ordered Hg0.5Mg0.5S in P3m1 by GW (G0W0 from PBE) -> calculated direct gap Eg,dir 1.405 eV